First-principles data

oxygen on the (111) face of nickel with a layer of cobalt just beneath the top atomic layer by r²SCAN (our DFT code) => O adsorption energy at 1/4 ML -2.18 eV, O adsorption energy from 1/4 to 1/2 ML -1.45 eV, O adsorption energy from 1/2 to 1 ML 0.188 eV, change in work function at 1/4 ML 0.90 eV, upright O vibration at 1/4 ML 503 cm⁻¹
O* on strained Y(0001) (ε = +6.5%) by PET-MAD (a learned potential) => O adsorption energy at 1/4 ML -7.56 eV, O adsorption energy from 1/4 to 1/2 ML -7.39 eV, O adsorption energy from 1/2 to 1 ML -7.20 eV, upright O vibration at 1/4 ML 199 cm⁻¹
oxygen adsorbed on a single atomic layer of rhodium over titanium on gold (111) by PET-MAD (a learned potential) => O adsorption energy at 1/4 ML -3.15 eV, O adsorption energy from 1/4 to 1/2 ML -2.03 eV, O adsorption energy from 1/2 to 1 ML -0.957 eV, upright O vibration at 1/4 ML 308 cm⁻¹
O* on strained Co(0001) (ε = +3%) by BEEF-vdW (Quantum ESPRESSO) => O adsorption energy at 1/4 ML -2.73 eV, O adsorption energy from 1/4 to 1/2 ML -1.96 eV, O adsorption energy from 1/2 to 1 ML -1.15 eV, change in work function at 1/4 ML 0.54 eV
O* on strained W(110) (ε = +3%) by PET-MAD (a learned potential) => O adsorption energy at 1/4 ML -4.92 eV, O adsorption energy from 1/4 to 1/2 ML -5.03 eV, O adsorption energy from 1/2 to 1 ML -4.44 eV, upright O vibration at 1/4 ML 477 cm⁻¹
O/Ni(111) adsorption system by r²SCAN (our DFT code, four layers) => O adsorption energy at 1/4 ML -2.61 eV, O adsorption energy from 1/4 to 1/2 ML -1.65 eV, O adsorption energy from 1/2 to 1 ML -0.0458 eV, change in work function at 1/4 ML 0.90 eV, upright O vibration at 1/4 ML 512 cm⁻¹
oxygen on Ta(110) by BEEF-vdW (Quantum ESPRESSO, free layers: 2, layers: 4, spin orbit: False) => O adsorption energy at 1/4 ML -4.86 eV, change in work function at 1/4 ML -0.23 eV
O adsorbed on monolayer Ru on Cu/Ag(111) under -4.5% strain by PET-MAD (a learned potential) => O adsorption energy at 1/4 ML -4.44 eV, O adsorption energy from 1/4 to 1/2 ML -3.97 eV, O adsorption energy from 1/2 to 1 ML -3.06 eV, upright O vibration at 1/4 ML 492 cm⁻¹
O* on strained Ir(111) (ε = -0.5%) by PET-MAD (a learned potential) => O adsorption energy at 1/4 ML -2.73 eV, O adsorption energy from 1/4 to 1/2 ML -2.36 eV, O adsorption energy from 1/2 to 1 ML -1.07 eV, upright O vibration at 1/4 ML 489 cm⁻¹
O adsorbed on monolayer Ni on Rh/Cu(111) under +1.4% strain by HSE06 (our DFT code) => O adsorption energy at 1/4 ML -2.28 eV, O adsorption energy from 1/4 to 1/2 ML -0.755 eV, O adsorption energy from 1/2 to 1 ML -0.0311 eV, change in work function at 1/4 ML 1.02 eV
O adsorbed on monolayer Al on Ag/Mo(110) under -0.5% strain by r²SCAN (our DFT code, free layers: 2, k points: 12, layers: 4) => O adsorption energy at 1/4 ML -4.61 eV, O adsorption energy from 1/4 to 1/2 ML -4.76 eV
O* on strained Be(0001) (ε = -1.2%) by the mean of r²SCAN and BEEF-vdW (remark: the structure didn't stay intact) => O adsorption energy at 1/4 ML -3.85 eV, O adsorption energy from 1/4 to 1/2 ML -3.51 eV, O adsorption energy from 1/2 to 1 ML -0.94 eV, upright O vibration at 1/4 ML 505 cm⁻¹, energy of swapping the top two layers under oxygen 0.00 eV/atom